DFT results

According to r2SCAN, Pd6Mg8Sc (R-3, rhombohedral) has a mean Bader charge (Sc) of 1.55 e, a mean Bader charge (Mg) of 1.49 e and a mean Bader charge (Pd) of -2.25 e.
According to r2SCAN+rVV10, C18H12CuS12 (P-1, triclinic) has a mean Bader charge (Cu) of 0.66 e, a mean Bader charge (C) of -0.19 e, a mean Bader charge (H) of 0.04 e and a mean Bader charge (S) of 0.19 e.
According to r2SCAN, AlGa2Ti2 (Cmc21, orthorhombic) has a mean Bader charge (Ti) of 1.09 e, a mean Bader charge (Ga) of -1.31 e and a mean Bader charge (Al) of 0.43 e.
According to r2SCAN, GaIr2MgBa2 (Ibam, orthorhombic) has a mean Bader charge (Ba) of 1.10 e, a mean Bader charge (Mg) of 1.52 e, a mean Bader charge (Ir) of -2.08 e and a mean Bader charge (Ga) of 0.44 e.
At the r2SCAN level, Cs2NaAu3F12 (R-3) shows a mean Bader charge (Cs) of 0.95 e, a mean Bader charge (Na) of 0.91 e, a mean Bader charge (Au) of 1.54 e and a mean Bader charge (F) of -0.62 e.
At the r2SCAN level, In3RuY2 (P63/mmc, hexagonal) shows a mean Bader charge (Y) of 1.53 e, a mean Bader charge (Ru) of -1.31 e and a mean Bader charge (In) of -0.58 e.
At the r2SCAN+U+rVV10 level, MnCsSeBr6 (P1, triclinic) shows a mean Bader charge (Cs) of 0.86 e, a mean Bader charge (Mn) of 1.30 e, a mean Bader charge (Se) of 0.65 e and a mean Bader charge (Br) of -0.47 e.
At the r2SCAN+rVV10 level, LuGdBa3S6 (R-3c, rhombohedral) shows a mean Bader charge (Ba) of 1.49 e, a mean Bader charge (Gd) of 1.89 e, a mean Bader charge (Lu) of 1.93 e and a mean Bader charge (S) of -1.38 e.